{"formula": "TbFe4B", "sg": "P6/mmm", "xc": "DFT (PBE)", "volume per atom [Å³/atom]": 13}
{"formula": "Pb2HfZrO6", "sg": "P4mm", "xc": "LAK", "m_h* (harmonic average over directions) [m_0]": 0.626}
{"formula": "ZrVFe", "sg": "Amm2", "xc": "DFT (PBE)", "ΔE_f [eV per atom]": -0.2}
{"formula": "Cr2AlGaO6", "sg": "R3", "xc": "PET-OMat-S (machine-learned potential)", "remark": "not the ground state; without LO-TO splitting", "ω_max(Γ) [cm^-1]": 673}
{"formula": "Ag2B", "sg": "P4_2/mnm", "xc": "DFT (PBE)", "volume per atom [Å³/atom]": 16}
{"formula": "SnSb2Te4", "case": "isolated sheet, under an in-plane biaxial strain of -1%", "xc": "PBE+SOC", "CBM depth below vacuum [eV]": 4.2}
{"formula": "WHf3Se5Te3", "sg": "P3m1", "xc": "rVV10", "volumetric mass density [g cm⁻³]": 7.822, "mean nearest-neighbor separation [angstrom]": 2.755, "cell length a [angstrom]": 3.688, "lattice parameter c [angstrom]": 26.97, "⟨d⟩ from the Hf site to its 6 NNs [angstrom]": 2.778}
{"formula": "Mo2TiCrN4", "sg": "P2/m", "xc": "r2SCAN meta-GGA", "calculated VBM–CBM gap [eV]": 0.0}
{"formula": "Y2PdZnSn4", "sg": "P4/mmm", "xc": "PET-OMat-S (machine-learned potential)", "volume per atom [Å³/atom]": 23}
{"formula": "Pb4Mg4S7Se", "sg": "Cm", "case": "(100)-plane biaxial strain: +1%, cell clamped out of plane", "xc": "CHGNet 0.3.0 (machine-learned potential)", "remark": "doubtful: it relaxed to a cell whose proportions differ from the given one's by over 8%", "energy difference ΔE with respect to the unstrained lattice [meV/atom]": 0.947, "mean in-plane normal stress in the tension-positive convention [GPa]": 0.567}
{"formula": "Cd2SeTe", "sg": "P-4m2", "xc": "DFT (PBEsol)", "volumetric mass density [g cm⁻³]": 5.749, "mean nearest-neighbor separation [angstrom]": 2.695, "cell length a [angstrom]": 4.458, "lattice parameter c [angstrom]": 6.269, "minimum pair distance r_min around Cd sites [angstrom]": 2.664}
{"formula": "Al3Co", "sg": "Pm-3m", "lab value": "Al3Co (phase not stated): formation enthalpy = -36.4 kcal/mol (298 K)", "xc": "DFT (PBE)", "ΔE_f [eV per atom]": -0.2}